First-principles data

We ran PBE0-D3(BJ)/SMD//B3LYP-D4 on the aqueous cleavage of the B-O bond of [B(OH)F2-OSiH3]⁻ (a cluster model of borosilicate glass) by HF with H3O⁺ (3 additional explicit waters, 1 M preassociated etchant, dissociative mechanism) (remark: this method missed its lab check) and found that its largest free energy barrier at 25 °C measured from the reactants or any preceding minimum is 54.8 kJ mol⁻¹ and its lg(k/s⁻¹) per bond from Eyring theory at 25 °C and c(preassociated etchant) = 1 mol/L is 3.2.